Calculated properties

At the r2SCAN-D4//ωB97X-D3(BJ) level, gaseous S(OtBu)2 (name: bis(tert-butoxo)sulfur) (remark: not checked against measurements) shows a vertical ionization energy of 7.76 eV, an adiabatic ionization energy of 7.20 eV, an adiabatic electron affinity of 0.35 eV and an anion vertical detachment energy of 2.35 eV.

According to B2GP-PLYP-D3(BJ)//ωB97X-D3(BJ), gaseous AsH2(NiPr2) (name: (diisopropylamino)arsine) (remark: not checked against measurements) has a vertical ionization energy of 7.86 eV.

At the r2SCAN-D4//ωB97X-D3(BJ) level, gaseous CoEt(CO)4 (name: tetracarbonyl(ethyl)cobalt) (remark: not checked against measurements; the double hybrid and the other functionals disagree) shows a vertical ionization energy of 8.59 eV, an adiabatic ionization energy of 8.02 eV and an adiabatic electron affinity (the anion is rearranged) of 1.44 eV.

At the CCSD(T)//ωB97X-D3(BJ) level, gaseous BMe2(CH2Ph) (name: (benzyl)dimethylborane) shows a vertical ionization energy of 8.67 eV and an adiabatic ionization energy of 8.38 eV.

At the PBE0-D3(BJ)//ωB97X-D3(BJ) level, gaseous La(NH2)(NMe2)2 (name: amidobis(dimethylamido)lanthanum) (remark: not checked against measurements) shows a vertical ionization energy of 6.80 eV, an adiabatic ionization energy of 6.51 eV, a vertical electron affinity of 0.23 eV, an adiabatic electron affinity of 0.32 eV and an anion vertical detachment energy of 0.49 eV.